Computed values

Task: estimate the r²SCAN+rVV10 result for Bi single atom on pristine 1T-phase HfSe₂ monolayer, free-standing (adatom at its binding site) (remark: the spin state depends on the k-mesh).
Answer: Hirshfeld moment on Bi 1.83 Bohr magnetons and net spin magnetization 3 Bohr magnetons